Zr2Co2Ag (Immm) was studied in PET-OMat-S (machine-learned potential), where its volume equals 17 Å³/atom.
Cd7S2Se2Te3 (C2/m) was studied in r2SCAN, where its density equals 6.746 g/cm³, its mean distance to the nearest neighbour equals 2.796 Å, its lattice constant a equals 17.99 Å, its lattice constant b equals 4.059 Å, its lattice constant c equals 10.13 Å and its β of the conventional cell equals 112.2 °.
Ba2Zn2SiSn (P-6m2) was studied in PBEsol, where its elastic constant C33 equals 62.56 GPa, its elastic constant C44 equals 28.60 GPa, its Drude plasma energy (mean over directions) equals 2.250 eV, its Drude plasma energy (in the basal plane) equals 2.626 eV, its Drude plasma energy (along c) equals 1.178 eV and its resistivity times mean free path, ρλ (mean over directions) equals 46.86 10⁻¹⁶ Ω m².
Within DD-RSH-CAM, barium tin lead oxide (Ba2Sn3PbO6) (P1, triclinic) is found to have a calculated band gap of 2.3 eV.